wurtzite cadmium telluride in P63mc
functional: r²SCAN+rVV10
magnetization M: 0.0 μB/atom